Relaxed structures from a DFT study of H at the Σ11 (332)[1-10] symmetric tilt grain boundary in fcc Cu

They can include metastable forms and reference structures, such as a clean host or a free molecule. Learned potentials proposed many of the starting structures, and made any amorphous part.

A periodic cell (247 Cu and 1 H atoms), relaxed in r2SCAN with the first 40 atoms held:
248
Lattice="10.1135 0 0 5.0567 11.8591 0 0 0 24.1077" pbc="T T T"
Cu 1.264 0.145 0.593
Cu 3.793 0.145 0.593
Cu 6.321 0.145 0.593
Cu 8.849 0.145 0.593
Cu 2.528 2.314 0.646
Cu 5.057 2.314 0.646
Cu 7.585 2.314 0.646
Cu 10.113 2.314 0.646
Cu 3.793 4.415 1.07
Cu 6.321 4.415 1.07
Cu 8.849 4.415 1.07
Cu 11.377 4.415 1.07
Cu 5.057 6.715 1.414
Cu 7.585 6.715 1.414
Cu 10.113 6.715 1.414
Cu 12.641 6.715 1.414
Cu 6.321 8.959 1.498
Cu 8.849 8.959 1.498
Cu 11.377 8.959 1.498
Cu 13.906 8.959 1.498
Cu 3.793 3.03 22.609
Cu 6.321 3.03 22.609
Cu 8.849 3.03 22.609
Cu 11.377 3.03 22.609
Cu 2.528 0.786 22.694
Cu 5.057 0.786 22.694
Cu 7.585 0.786 22.694
Cu 10.113 0.786 22.694
Cu 6.321 10.344 23.037
Cu 8.849 10.344 23.037
Cu 11.377 10.344 23.037
Cu 13.906 10.344 23.037
Cu 3.793 6.074 23.515
Cu 6.321 6.074 23.515
Cu 8.849 6.074 23.515
Cu 11.377 6.074 23.515
Cu 5.057 8.244 23.462
Cu 7.585 8.244 23.462
Cu 10.113 8.244 23.462
Cu 12.641 8.244 23.462
Cu 5.058 10.948 2.373
Cu 7.584 10.948 2.373
Cu 10.113 10.947 2.369
Cu 12.643 10.947 2.369
Cu 1.264 1.319 2.702
Cu 3.792 1.316 2.695
Cu 6.322 1.315 2.694
Cu 8.851 1.316 2.695
Cu 2.527 3.464 2.994
Cu 5.056 3.461 2.988
Cu 7.585 3.461 2.988
Cu 10.114 3.464 2.994
Cu 3.791 5.662 3.307
Cu 6.32 5.661 3.303
Cu 8.85 5.662 3.307
Cu 11.378 5.663 3.312
Cu 5.056 7.89 3.585
Cu 7.585 7.89 3.585
Cu 10.113 7.887 3.59
Cu 12.641 7.888 3.59
Cu 6.32 9.941 4.209
Cu 8.847 9.941 4.201
Cu 11.376 9.939 4.199
Cu 13.905 9.941 4.201
Cu 2.526 0.248 4.616
Cu 5.054 0.243 4.608
Cu 7.585 0.243 4.609
Cu 10.113 0.248 4.617
Cu 1.262 2.436 4.939
Cu 3.791 2.426 4.92
Cu 6.319 2.424 4.918
Cu 8.848 2.426 4.92
Cu 2.526 4.611 5.235
Cu 5.056 4.608 5.219
Cu 7.584 4.608 5.219
Cu 10.114 4.611 5.234
Cu 3.79 6.798 5.543
Cu 6.32 6.801 5.532
Cu 8.85 6.798 5.543
Cu 11.377 6.796 5.553
Cu 5.051 8.901 6.058
Cu 7.589 8.9 6.059
Cu 10.113 8.902 6.053
Cu 12.641 8.902 6.053
Cu 6.32 11.031 6.534
Cu 8.846 11.03 6.527
Cu 11.376 11.027 6.521
Cu 13.907 11.03 6.527
Cu 2.526 1.371 6.849
Cu 5.056 1.359 6.837
Cu 7.586 1.359 6.838
Cu 10.116 1.371 6.851
Cu 3.795 3.541 7.142
Cu 6.322 3.538 7.138
Cu 8.849 3.542 7.142
Cu 11.378 3.567 7.187
Cu 2.527 5.725 7.487
Cu 5.058 5.722 7.454
Cu 7.585 5.723 7.454
Cu 10.116 5.726 7.487
Cu 3.776 7.861 7.928
Cu 6.32 7.866 7.904
Cu 8.864 7.861 7.927
Cu 11.378 7.874 7.923
Cu 5.058 9.935 8.464
Cu 7.581 9.934 8.465
Cu 10.107 9.946 8.455
Cu 12.646 9.947 8.454
Cu 6.32 0.298 8.743
Cu 1.263 0.311 8.758
Cu 3.782 0.309 8.75
Cu 8.858 0.31 8.751
Cu 2.523 2.519 9.092
Cu 5.059 2.485 9.071
Cu 7.585 2.485 9.072
Cu 10.12 2.52 9.093
Cu 3.803 4.629 9.364
Cu 6.32 4.629 9.36
Cu 8.838 4.629 9.365
Cu 11.378 4.675 9.5
Cu 5.046 6.845 9.727
Cu 7.589 6.845 9.726
Cu 10.126 6.855 9.817
Cu 12.625 6.855 9.818
Cu 3.79 8.868 10.525
Cu 6.317 8.854 10.534
Cu 8.845 8.866 10.528
Cu 11.374 8.928 10.495
H 11.375 6.03 10.577
Cu 5.058 11.092 10.632
Cu 7.58 11.092 10.632
Cu 10.105 11.109 10.625
Cu 12.646 11.11 10.625
Cu 1.267 1.523 10.998
Cu 3.793 1.511 10.991
Cu 6.324 1.512 10.99
Cu 8.855 1.512 10.992
Cu 2.525 3.609 11.439
Cu 5.058 3.597 11.412
Cu 7.584 3.598 11.412
Cu 10.117 3.612 11.44
Cu 3.806 5.732 11.484
Cu 8.829 5.734 11.482
Cu 6.318 5.762 11.475
Cu 6.318 11.699 12.64
Cu 8.85 11.689 12.64
Cu 11.375 11.69 12.638
Cu 13.899 11.689 12.64
Cu 5.053 9.529 12.687
Cu 7.583 9.529 12.687
Cu 10.122 9.507 12.666
Cu 12.629 9.507 12.665
Cu 11.374 7.303 12.82
Cu 3.789 7.423 13.094
Cu 6.318 7.433 13.122
Cu 8.846 7.423 13.094
Cu 2.507 5.131 13.43
Cu 10.126 5.132 13.43
Cu 5.053 5.125 13.478
Cu 7.582 5.125 13.477
Cu 1.263 2.896 13.557
Cu 3.79 2.893 13.559
Cu 6.32 2.888 13.559
Cu 8.85 2.893 13.559
Cu 2.527 0.895 14.408
Cu 5.054 0.9 14.408
Cu 7.584 0.9 14.407
Cu 10.11 0.895 14.408
Cu 6.318 10.533 14.741
Cu 8.856 10.527 14.735
Cu 11.375 10.54 14.735
Cu 13.894 10.527 14.735
Cu 5.047 8.391 15.025
Cu 7.59 8.391 15.025
Cu 10.135 8.371 14.96
Cu 12.616 8.371 14.96
Cu 3.786 6.197 15.333
Cu 8.85 6.197 15.333
Cu 11.375 6.205 15.282
Cu 6.318 6.197 15.35
Cu 2.528 3.973 15.618
Cu 5.058 3.966 15.641
Cu 7.583 3.967 15.64
Cu 10.113 3.974 15.618
Cu 1.263 1.916 16.228
Cu 3.79 1.915 16.23
Cu 6.32 1.91 16.234
Cu 8.85 1.915 16.23
Cu 5.054 11.615 16.655
Cu 7.587 11.615 16.655
Cu 10.113 11.62 16.657
Cu 12.642 11.62 16.657
Cu 8.859 9.431 16.948
Cu 11.378 9.431 16.937
Cu 13.897 9.431 16.949
Cu 6.321 9.434 16.962
Cu 10.117 7.259 17.23
Cu 12.636 7.259 17.23
Cu 5.054 7.257 17.257
Cu 7.585 7.257 17.257
Cu 11.378 5.075 17.544
Cu 3.792 5.069 17.565
Cu 6.321 5.067 17.578
Cu 8.85 5.07 17.564
Cu 2.527 2.96 18.071
Cu 5.056 2.955 18.078
Cu 7.584 2.955 18.078
Cu 10.113 2.96 18.071
Cu 1.262 0.845 18.575
Cu 3.789 0.846 18.58
Cu 6.319 0.844 18.582
Cu 8.849 0.846 18.58
Cu 5.053 10.509 18.883
Cu 7.586 10.509 18.883
Cu 10.114 10.509 18.881
Cu 12.639 10.509 18.881
Cu 3.788 8.329 19.174
Cu 6.318 8.329 19.183
Cu 8.849 8.329 19.174
Cu 11.375 8.33 19.168
Cu 5.054 6.152 19.491
Cu 7.585 6.152 19.491
Cu 10.113 6.154 19.477
Cu 12.639 6.154 19.477
Cu 3.791 4.001 19.917
Cu 6.32 3.999 19.922
Cu 8.848 4.002 19.916
Cu 11.376 4.005 19.91
Cu 2.525 1.949 20.524
Cu 5.055 1.946 20.526
Cu 7.585 1.946 20.526
Cu 10.113 1.949 20.524
Cu 6.321 11.576 20.802
Cu 8.85 11.575 20.804
Cu 11.378 11.575 20.806
Cu 13.906 11.575 20.804
Cu 5.056 9.376 21.117
Cu 7.586 9.376 21.116
Cu 10.114 9.376 21.114
Cu 12.641 9.376 21.114
Cu 3.791 7.233 21.405
Cu 6.321 7.233 21.408
Cu 8.851 7.233 21.405
Cu 11.378 7.233 21.401
Cu 2.527 5.016 21.738
Cu 5.056 5.015 21.743
Cu 7.586 5.015 21.742
Cu 10.114 5.017 21.738

A periodic cell (248 Cu and 1 H atoms), relaxed in r2SCAN with the first 40 atoms held:
249
Lattice="10.1135 0 0 5.0567 11.8591 0 0 0 24.1077" pbc="T T T"
Cu 1.264 0.145 0.593
Cu 3.793 0.145 0.593
Cu 6.321 0.145 0.593
Cu 8.849 0.145 0.593
Cu 2.528 2.314 0.646
Cu 5.057 2.314 0.646
Cu 7.585 2.314 0.646
Cu 10.113 2.314 0.646
Cu 3.793 4.415 1.07
Cu 6.321 4.415 1.07
Cu 8.849 4.415 1.07
Cu 11.377 4.415 1.07
Cu 5.057 6.715 1.414
Cu 7.585 6.715 1.414
Cu 10.113 6.715 1.414
Cu 12.641 6.715 1.414
Cu 6.321 8.959 1.498
Cu 8.849 8.959 1.498
Cu 11.377 8.959 1.498
Cu 13.906 8.959 1.498
Cu 3.793 3.03 22.609
Cu 6.321 3.03 22.609
Cu 8.849 3.03 22.609
Cu 11.377 3.03 22.609
Cu 2.528 0.786 22.694
Cu 5.057 0.786 22.694
Cu 7.585 0.786 22.694
Cu 10.113 0.786 22.694
Cu 6.321 10.344 23.037
Cu 8.849 10.344 23.037
Cu 11.377 10.344 23.037
Cu 13.906 10.344 23.037
Cu 3.793 6.074 23.515
Cu 6.321 6.074 23.515
Cu 8.849 6.074 23.515
Cu 11.377 6.074 23.515
Cu 5.057 8.244 23.462
Cu 7.585 8.244 23.462
Cu 10.113 8.244 23.462
Cu 12.641 8.244 23.462
Cu 5.057 10.946 2.363
Cu 7.585 10.946 2.362
Cu 10.114 10.946 2.362
Cu 12.642 10.945 2.362
Cu 1.264 1.305 2.697
Cu 3.793 1.305 2.696
Cu 6.322 1.305 2.696
Cu 8.85 1.305 2.697
Cu 2.528 3.448 2.983
Cu 5.056 3.448 2.983
Cu 7.585 3.448 2.984
Cu 10.113 3.448 2.983
Cu 3.793 5.649 3.295
Cu 6.321 5.649 3.295
Cu 8.85 5.648 3.294
Cu 11.377 5.648 3.294
Cu 5.058 7.882 3.577
Cu 7.585 7.881 3.576
Cu 10.114 7.88 3.577
Cu 12.643 7.881 3.576
Cu 6.321 9.935 4.184
Cu 8.849 9.932 4.18
Cu 11.377 9.932 4.18
Cu 13.905 9.935 4.184
Cu 2.528 0.226 4.613
Cu 5.056 0.226 4.612
Cu 7.585 0.226 4.613
Cu 10.113 0.226 4.616
Cu 1.263 2.407 4.917
Cu 3.792 2.406 4.918
Cu 6.32 2.406 4.918
Cu 8.849 2.407 4.918
Cu 2.529 4.589 5.206
Cu 5.057 4.589 5.207
Cu 7.586 4.589 5.206
Cu 10.114 4.588 5.207
Cu 3.794 6.782 5.516
Cu 6.322 6.782 5.516
Cu 8.85 6.781 5.514
Cu 11.379 6.781 5.513
Cu 5.057 8.896 6.023
Cu 7.585 8.894 6.021
Cu 10.114 8.893 6.022
Cu 12.643 8.894 6.021
Cu 6.322 11.004 6.537
Cu 8.85 11.001 6.528
Cu 11.378 11.001 6.528
Cu 13.906 11.004 6.537
Cu 2.528 1.338 6.839
Cu 5.058 1.337 6.84
Cu 7.588 1.338 6.84
Cu 10.115 1.339 6.843
Cu 3.794 3.521 7.13
Cu 6.324 3.521 7.13
Cu 8.852 3.522 7.132
Cu 11.38 3.522 7.132
Cu 2.531 5.699 7.434
Cu 5.059 5.698 7.435
Cu 7.586 5.7 7.434
Cu 10.116 5.701 7.432
Cu 3.795 7.853 7.859
Cu 6.321 7.853 7.859
Cu 8.85 7.85 7.856
Cu 11.38 7.85 7.856
Cu 5.057 9.903 8.48
Cu 7.586 9.9 8.474
Cu 10.113 9.899 8.473
Cu 12.642 9.9 8.474
Cu 3.789 0.274 8.746
Cu 6.326 0.273 8.745
Cu 1.264 0.281 8.758
Cu 8.852 0.28 8.758
Cu 2.527 2.482 9.063
Cu 5.059 2.484 9.059
Cu 7.591 2.483 9.063
Cu 10.115 2.485 9.066
Cu 3.791 4.624 9.356
Cu 6.323 4.624 9.356
Cu 8.852 4.629 9.354
Cu 11.377 4.629 9.353
Cu 5.057 6.837 9.677
Cu 7.586 6.845 9.678
Cu 10.114 6.847 9.678
Cu 12.641 6.844 9.678
Cu 3.795 8.814 10.566
Cu 6.317 8.814 10.568
Cu 8.845 8.82 10.571
Cu 11.379 8.819 10.571
Cu 10.115 11.03 10.627
Cu 5.058 11.068 10.641
Cu 7.568 11.059 10.632
Cu 12.662 11.058 10.632
Cu 1.26 1.523 10.987
Cu 3.756 1.54 10.974
Cu 6.365 1.539 10.974
Cu 8.86 1.522 10.987
Cu 2.527 3.634 11.411
Cu 5.058 3.638 11.409
Cu 7.589 3.633 11.411
Cu 10.115 3.629 11.405
Cu 3.791 5.804 11.458
Cu 6.323 5.804 11.458
Cu 8.851 5.801 11.456
Cu 11.377 5.801 11.456
H 5.058 0.611 11.713
Cu 6.319 11.717 12.646
Cu 13.911 11.718 12.645
Cu 5.057 9.547 12.704
Cu 7.584 9.539 12.705
Cu 10.114 9.52 12.72
Cu 12.645 9.539 12.704
Cu 8.821 11.694 12.656
Cu 11.409 11.694 12.656
Cu 3.794 7.448 13.132
Cu 6.319 7.449 13.132
Cu 8.845 7.438 13.138
Cu 11.381 7.437 13.138
Cu 1.266 2.905 13.548
Cu 8.852 2.906 13.549
Cu 10.114 5.148 13.465
Cu 2.527 5.153 13.467
Cu 5.057 5.156 13.465
Cu 7.587 5.153 13.467
Cu 3.792 2.922 13.576
Cu 6.325 2.923 13.576
Cu 2.528 0.921 14.421
Cu 5.058 0.911 14.438
Cu 7.587 0.922 14.422
Cu 10.114 0.92 14.419
Cu 6.321 10.558 14.752
Cu 8.85 10.553 14.759
Cu 11.375 10.553 14.76
Cu 13.905 10.558 14.752
Cu 5.057 8.415 15.044
Cu 7.584 8.411 15.047
Cu 12.642 8.412 15.047
Cu 10.113 8.407 15.051
Cu 3.792 6.212 15.355
Cu 6.321 6.212 15.355
Cu 8.85 6.209 15.358
Cu 11.376 6.209 15.358
Cu 2.526 3.984 15.636
Cu 5.058 3.984 15.636
Cu 7.59 3.983 15.636
Cu 10.115 3.979 15.632
Cu 1.265 1.928 16.243
Cu 3.792 1.931 16.244
Cu 6.323 1.931 16.244
Cu 8.851 1.928 16.244
Cu 5.058 11.636 16.668
Cu 7.586 11.636 16.672
Cu 10.114 11.633 16.68
Cu 12.643 11.635 16.672
Cu 6.323 9.455 16.976
Cu 8.851 9.454 16.978
Cu 11.379 9.454 16.979
Cu 13.907 9.455 16.976
Cu 5.057 7.272 17.268
Cu 7.586 7.27 17.27
Cu 10.114 7.269 17.273
Cu 12.642 7.27 17.27
Cu 3.794 5.078 17.577
Cu 6.323 5.077 17.577
Cu 8.852 5.077 17.579
Cu 11.379 5.077 17.579
Cu 2.529 2.968 18.084
Cu 5.057 2.967 18.085
Cu 7.586 2.967 18.085
Cu 10.114 2.967 18.084
Cu 1.263 0.856 18.59
Cu 3.792 0.857 18.591
Cu 6.321 0.857 18.592
Cu 8.849 0.856 18.59
Cu 5.057 10.523 18.897
Cu 7.586 10.522 18.899
Cu 10.114 10.521 18.903
Cu 12.643 10.522 18.9
Cu 3.792 8.339 19.19
Cu 6.32 8.339 19.19
Cu 8.848 8.339 19.191
Cu 11.377 8.339 19.192
Cu 5.056 6.158 19.495
Cu 7.584 6.158 19.497
Cu 10.113 6.158 19.498
Cu 12.642 6.158 19.497
Cu 3.792 4.006 19.925
Cu 6.321 4.006 19.925
Cu 8.849 4.006 19.925
Cu 11.377 4.006 19.925
Cu 2.528 1.953 20.531
Cu 5.057 1.954 20.532
Cu 7.585 1.954 20.532
Cu 10.113 1.953 20.532
Cu 6.321 11.581 20.811
Cu 8.85 11.581 20.812
Cu 11.379 11.581 20.812
Cu 13.907 11.581 20.812
Cu 5.057 9.381 21.122
Cu 7.585 9.38 21.124
Cu 10.113 9.379 21.125
Cu 12.642 9.38 21.124
Cu 3.793 7.237 21.412
Cu 6.321 7.237 21.412
Cu 8.85 7.236 21.412
Cu 11.378 7.236 21.412
Cu 2.528 5.016 21.747
Cu 5.057 5.017 21.746
Cu 7.585 5.016 21.747
Cu 10.114 5.016 21.747

A periodic cell (248 Cu and 1 H atoms), relaxed in r2SCAN with the first 40 atoms held:
249
Lattice="10.1135 0 0 5.0567 11.8591 0 0 0 24.1077" pbc="T T T"
Cu 1.264 0.145 0.593
Cu 3.793 0.145 0.593
Cu 6.321 0.145 0.593
Cu 8.849 0.145 0.593
Cu 2.528 2.314 0.646
Cu 5.057 2.314 0.646
Cu 7.585 2.314 0.646
Cu 10.113 2.314 0.646
Cu 3.793 4.415 1.07
Cu 6.321 4.415 1.07
Cu 8.849 4.415 1.07
Cu 11.377 4.415 1.07
Cu 5.057 6.715 1.414
Cu 7.585 6.715 1.414
Cu 10.113 6.715 1.414
Cu 12.641 6.715 1.414
Cu 6.321 8.959 1.498
Cu 8.849 8.959 1.498
Cu 11.377 8.959 1.498
Cu 13.906 8.959 1.498
Cu 3.793 3.03 22.609
Cu 6.321 3.03 22.609
Cu 8.849 3.03 22.609
Cu 11.377 3.03 22.609
Cu 2.528 0.786 22.694
Cu 5.057 0.786 22.694
Cu 7.585 0.786 22.694
Cu 10.113 0.786 22.694
Cu 6.321 10.344 23.037
Cu 8.849 10.344 23.037
Cu 11.377 10.344 23.037
Cu 13.906 10.344 23.037
Cu 3.793 6.074 23.515
Cu 6.321 6.074 23.515
Cu 8.849 6.074 23.515
Cu 11.377 6.074 23.515
Cu 5.057 8.244 23.462
Cu 7.585 8.244 23.462
Cu 10.113 8.244 23.462
Cu 12.641 8.244 23.462
Cu 5.057 10.945 2.363
Cu 7.584 10.946 2.361
Cu 10.114 10.947 2.361
Cu 12.643 10.945 2.361
Cu 1.265 1.304 2.697
Cu 3.793 1.305 2.697
Cu 6.321 1.305 2.697
Cu 8.849 1.304 2.697
Cu 2.528 3.448 2.984
Cu 5.056 3.448 2.985
Cu 7.585 3.448 2.985
Cu 10.113 3.445 2.981
Cu 3.793 5.648 3.296
Cu 6.321 5.648 3.296
Cu 8.849 5.647 3.294
Cu 11.378 5.647 3.294
Cu 5.057 7.88 3.578
Cu 7.585 7.88 3.578
Cu 10.114 7.88 3.575
Cu 12.643 7.88 3.578
Cu 6.32 9.933 4.184
Cu 8.848 9.933 4.178
Cu 11.377 9.933 4.179
Cu 13.905 9.933 4.184
Cu 2.528 0.224 4.614
Cu 5.056 0.225 4.614
Cu 7.583 0.224 4.614
Cu 10.112 0.226 4.612
Cu 1.263 2.403 4.917
Cu 3.791 2.405 4.92
Cu 6.319 2.405 4.92
Cu 8.847 2.403 4.917
Cu 2.528 4.587 5.21
Cu 5.056 4.588 5.211
Cu 7.585 4.587 5.21
Cu 10.113 4.582 5.203
Cu 3.794 6.781 5.519
Cu 6.321 6.782 5.519
Cu 8.85 6.778 5.511
Cu 11.378 6.778 5.511
Cu 5.057 8.894 6.025
Cu 7.584 8.897 6.022
Cu 10.113 8.893 6.015
Cu 12.643 8.896 6.022
Cu 6.317 11.005 6.533
Cu 8.846 11.003 6.531
Cu 11.38 11.004 6.531
Cu 13.908 11.005 6.534
Cu 2.529 1.335 6.843
Cu 5.057 1.337 6.844
Cu 7.585 1.335 6.843
Cu 10.113 1.335 6.841
Cu 3.795 3.518 7.136
Cu 6.322 3.518 7.136
Cu 8.85 3.513 7.131
Cu 11.381 3.513 7.131
Cu 2.53 5.695 7.438
Cu 5.058 5.699 7.44
Cu 7.586 5.695 7.438
Cu 10.115 5.684 7.423
Cu 8.838 7.841 7.84
Cu 11.391 7.839 7.839
Cu 3.795 7.854 7.866
Cu 6.32 7.855 7.866
Cu 10.114 9.944 8.447
Cu 5.056 9.905 8.482
Cu 7.574 9.909 8.474
Cu 12.652 9.908 8.475
Cu 1.262 0.279 8.76
Cu 3.788 0.279 8.762
Cu 6.325 0.278 8.762
Cu 8.851 0.279 8.76
Cu 2.53 2.477 9.069
Cu 5.059 2.473 9.071
Cu 7.587 2.477 9.069
Cu 10.115 2.477 9.067
Cu 3.797 4.615 9.36
Cu 6.318 4.615 9.36
Cu 8.846 4.616 9.356
Cu 11.381 4.616 9.356
H 10.105 8.502 9.512
Cu 5.056 6.841 9.689
Cu 7.57 6.83 9.683
Cu 10.113 6.783 9.672
Cu 12.656 6.83 9.682
Cu 3.793 8.825 10.568
Cu 6.316 8.825 10.568
Cu 5.056 11.075 10.645
Cu 7.585 11.068 10.645
Cu 12.641 11.069 10.645
Cu 8.818 8.805 10.655
Cu 11.403 8.806 10.652
Cu 10.113 11.088 10.652
Cu 1.269 1.517 10.985
Cu 3.796 1.518 10.99
Cu 6.327 1.518 10.989
Cu 8.854 1.517 10.985
Cu 2.531 3.617 11.41
Cu 5.058 3.615 11.412
Cu 7.585 3.616 11.411
Cu 10.115 3.618 11.408
Cu 3.796 5.785 11.464
Cu 6.317 5.785 11.464
Cu 8.842 5.785 11.465
Cu 11.385 5.785 11.464
Cu 5.055 9.553 12.71
Cu 7.576 9.556 12.719
Cu 10.112 9.567 12.746
Cu 12.646 9.556 12.72
Cu 6.316 11.723 12.65
Cu 8.844 11.72 12.652
Cu 11.38 11.72 12.653
Cu 13.907 11.724 12.65
Cu 3.79 7.448 13.125
Cu 6.317 7.448 13.125
Cu 8.848 7.454 13.122
Cu 11.373 7.453 13.122
Cu 2.528 5.149 13.47
Cu 5.055 5.148 13.47
Cu 7.583 5.149 13.47
Cu 10.112 5.15 13.467
Cu 1.265 2.907 13.55
Cu 3.793 2.905 13.554
Cu 6.322 2.905 13.553
Cu 8.85 2.907 13.55
Cu 2.526 0.922 14.421
Cu 5.056 0.918 14.42
Cu 7.586 0.922 14.42
Cu 10.113 0.924 14.421
Cu 6.319 10.562 14.757
Cu 8.845 10.565 14.766
Cu 11.379 10.565 14.766
Cu 13.905 10.562 14.757
Cu 5.055 8.415 15.04
Cu 7.583 8.415 15.043
Cu 10.112 8.414 15.049
Cu 12.64 8.414 15.044
Cu 3.791 6.214 15.353
Cu 6.319 6.214 15.353
Cu 8.848 6.215 15.35
Cu 11.376 6.215 15.351
Cu 2.529 3.982 15.633
Cu 5.057 3.982 15.633
Cu 7.585 3.982 15.633
Cu 10.114 3.982 15.631
Cu 1.265 1.931 16.243
Cu 3.793 1.929 16.242
Cu 6.321 1.929 16.242
Cu 8.849 1.931 16.243
Cu 5.057 11.638 16.672
Cu 7.584 11.639 16.675
Cu 10.114 11.639 16.676
Cu 12.643 11.639 16.675
Cu 6.321 9.456 16.976
Cu 8.85 9.456 16.98
Cu 11.379 9.456 16.98
Cu 13.907 9.456 16.976
Cu 5.056 7.273 17.266
Cu 7.584 7.272 17.267
Cu 10.113 7.271 17.269
Cu 12.641 7.272 17.268
Cu 3.793 5.079 17.575
Cu 6.322 5.079 17.575
Cu 8.85 5.079 17.573
Cu 11.378 5.079 17.573
Cu 2.528 2.969 18.083
Cu 5.056 2.969 18.082
Cu 7.584 2.969 18.083
Cu 10.113 2.969 18.082
Cu 1.262 0.859 18.593
Cu 3.791 0.859 18.593
Cu 6.32 0.859 18.593
Cu 8.849 0.859 18.592
Cu 5.056 10.524 18.898
Cu 7.584 10.523 18.899
Cu 10.113 10.523 18.901
Cu 12.642 10.523 18.899
Cu 3.79 8.34 19.19
Cu 6.319 8.34 19.19
Cu 8.847 8.339 19.191
Cu 11.375 8.339 19.191
Cu 5.056 6.159 19.494
Cu 7.584 6.159 19.494
Cu 10.112 6.159 19.495
Cu 12.641 6.159 19.495
Cu 3.792 4.008 19.923
Cu 6.32 4.008 19.923
Cu 8.849 4.008 19.922
Cu 11.377 4.007 19.923
Cu 2.528 1.955 20.532
Cu 5.056 1.956 20.532
Cu 7.585 1.955 20.532
Cu 10.113 1.956 20.533
Cu 6.322 11.581 20.812
Cu 8.85 11.582 20.812
Cu 11.379 11.582 20.812
Cu 13.907 11.581 20.812
Cu 5.057 9.38 21.123
Cu 7.585 9.38 21.123
Cu 10.113 9.38 21.123
Cu 12.642 9.38 21.123
Cu 3.793 7.237 21.411
Cu 6.321 7.236 21.411
Cu 8.849 7.236 21.412
Cu 11.378 7.236 21.412
Cu 2.528 5.017 21.745
Cu 5.057 5.017 21.745
Cu 7.585 5.016 21.745
Cu 10.113 5.017 21.745
